Computed values

1. orthorhombic Co4HfNbSi4 (cobalt hafnium niobium silicide) in Cmmm, +1.6% biaxial strain in the (010) plane: MACE-MPA-0 (machine-learned potential) strain energy 5.683 meV/atom, ⟨σ∥⟩ (tension positive) 4.186 GPa
2. rhombohedral ordered Sc0.5In0.5N in R-3m, -0.75% biaxial strain in the (0001) plane: GGA-PBEsol strain energy 2.013 meV/atom, ⟨σ∥⟩ (tension positive) -3.388 GPa